{"formula": "tetragonal Al₅Ru", "sg": "I4/mcm, no. 140", "xc": "r2SCAN", "mean Ru Bader volume [Å3]": 38.8, "mean Al Bader volume [Å3]": 12.1}
{"formula": "monoclinic TiLiRb₂Cl₆", "sg": "C2/m, no. 12", "xc": "r²SCAN+U+rVV10", "mean Rb Bader volume [Å3]": 27.8, "mean Li Bader volume [Å3]": 3.4, "mean Ti Bader volume [Å3]": 9.3, "mean Cl Bader volume [Å3]": 30.4}
{"formula": "hexagonal InHf₄C₂S", "sg": "P6̄m2, no. 187", "xc": "r2SCAN", "mean Hf Bader volume [Å3]": 13.3, "mean In Bader volume [Å3]": 27.9, "mean C Bader volume [Å3]": 14.3, "mean S Bader volume [Å3]": 20.3}
{"formula": "ReB2-type OsB₂", "xc": "r2SCAN", "mean Os Bader volume [Å3]": 13.8, "mean B Bader volume [Å3]": 6.7}